Q: What does r²SCAN+rVV10 give for the reaction Se-Se + H2 → Se-H + H-Se of one molecule with one Se-Se bond in GeSe2 in the amorphous state (at one 2.31 Å bond picked for a low transition state and for a low product, with the attacked Se bonded to 1 Se and 1 Ge, and the leaving Se to 1 Se and 1 Ge at an angle of 100° to the bond, in the product) (remark: a learned potential made the glass)?
A: The atoms-in-molecules (AIM) charge on the Se undergoing attack is -0.23 e, the Bader charge q(Se) of the leaving atom is -0.17 e, the QTAIM charge of the molecule's attacking H atom is 0.00 e and the transferred-H Bader charge is -0.04 e.